Simulation summary

Within r2SCAN, Ti4Mn3Au in P4/mmm is found to have a CIE L* of 79, a CIELAB a* of -2, a CIELAB b* of 2 and a CIELAB chroma of 3.

Within r2SCAN, La2Cu2Zn in Cmmm is found to have a per-atom electron population of the occupied Zn(3d) states of 9.9 and an EF-referenced center of mass of the occupied Zn 3d partial DOS of -7.13 eV.

La2Rh3CuGa4 in P-4m2 was studied in r2SCAN, where its N_5d(EF) of La in states/(eV·La atom) equals 0.79, its N_4f(EF) of La in states/(eV·La atom) equals 0.10, its N_4d(EF) of Rh in states/(eV·Rh atom) equals 0.61, its N_3d(EF) of Cu in states/(eV·Cu atom) equals 0.15, its N_4s(EF) of Ga in states/(eV·Ga atom) equals 0.059 and its N_4p(EF) of Ga in states/(eV·Ga atom) equals 0.56.

CoCu3Ga6 in P3m1 was studied in r2SCAN, where its ε′(633 nm) equals -3.2 and its imaginary dielectric function ε2(633 nm) equals 28.

Cs2HBr in R3m was studied in r2SCAN+rVV10 shifted to the HSE06 gap, where its refractive index at 589 nm (E ⊥ c) equals 1.69 and its refractive index n in the crystallographic c direction at λ = 589 nm equals 1.71.

Within r2SCAN, Sr2RhPt3Ga4 in P-4m2 is found to have a plasma frequency ωp of 4.04 eV, a root mean square (RMS) electron velocity on the Fermi surface of 5.68 ×10⁵ m/s, a ρ0 × λ of 18.2 ×10⁻¹⁶ Ω m², a lowest free-carrier plasma energy of 3.29 eV, a maximum Drude plasma frequency of 4.36 eV and an electrical resistivity times electron mean free path (ρ·λ) for transport along the best axis of 15.1 ×10⁻¹⁶ Ω m².

Sr2Pd4In3Ge in P-4m2 was studied in r2SCAN, where its bare conduction-electron plasma energy Ep equals 4.48 eV, its lowest unscreened intraband plasma energy over electric-field directions equals 3.17 eV, its lowest plasmon energy equals 10.76 eV, its −ε′/ε″ (633 nm) equals 1.5, its solar energy absorption of an opaque layer equals 29 % and its visible light transmittance of a 10 nm film equals 45 %.

Within r2SCAN+rVV10, RaClF in P4/nmm is found to have a hole effective mass in the ab plane of 3.4 m_e and a hole effective mass along c of 1.7 m_e.

AgScTe2O8 in Cmmm was studied in r2SCAN, where its bulk elastic modulus equals 148 GPa.

Within HSE06, Ca3Ga2Si3O12 garnet is found to have a calculated Eg of 6.44 eV.

K2BaCeBr8 in Pmmm was studied in r2SCAN+rVV10, where its energy offset between the first and second valence bands equals 0.11 eV.

Within r2SCAN shifted to the HSE06 gap, KYbMo2O8 in Pbcn is found to have a refractive index n along [100] at λ = 589 nm of 1.85, an index of refraction for b-polarized light (589 nm) of 1.85 and a refractive index n in the crystallographic c direction at λ = 589 nm of 1.84.

LaBiO2Se in P2_1/m was studied in r2SCAN, where its formation energy per atom equals -2.19 eV atom⁻¹.

Ag6Au5Sn in Immm was studied in r2SCAN, where its bare conduction-electron plasma energy Ep equals 6.94 eV, its lowest unscreened intraband plasma energy over electric-field directions equals 6.02 eV, its −ε′/ε″ (633 nm) equals 2.1, its solar energy absorption of an opaque layer equals 18 %, its visible light transmittance of a 10 nm film equals 37 % and its bandwidth of hyperbolic dispersion equals 0.00 eV.

C6H4BrCu2N5 in Cc was studied in r2SCAN+rVV10, where its calculated Eg equals 1.34 eV.

Within r2SCAN, TiMoB2 in Pmc2_1 is found to have a volume per atom of 10.3 A^3/atom.